bare Ru(0001), reaction [C5H14NSi]* + Ta(NMe2)5 → NMe2* + [C5H14NSi]Ta(NMe2)4* (Ta(NMe2)5 = pentakis(dimethylamido)tantalum) at a full inhibitor layer of (dimethylamino)trimethylsilane (bound by SiMe3(NMe2) → SiC5H14N* + ½ H2; 1.9 per nm²), less one molecule per cell,, 1.57 nm² cell, gas at 10 Pa; transition-state theory on rev-vdW-DF2//r2SCAN+rVV10 (remark: not checked against measurements; from a constrained structure, not a true saddle; with estimated vibrations); log10 of the rate constant of the reaction from the adsorbed state in s⁻¹ (250 °C) -23.5